First-principles data

compound & symmetry & system & theory & remark & surface energy γ [J/m²] \\
\hline
AuCdSn8 & C222 & (010) surface, 5.9 Å film & LDA & doubtful: it includes the strain energy of another functional's geometry & 0.57 \\
C54 TiGe2(010) surface & - & t_film = 10.8 Å & PBE+rVV10L & doubtful: it includes the strain energy of another functional's geometry & 1.56 \\
ZrRe2 & P63/mmc & (10-10) surface, 4.6 Å film & GGA-PBE & - & 2.90 \\
MgZnO2 & R3m & (11-20) surface, 8.0 Å film & rigid-ion Morse (force field) & - & 1.28 \\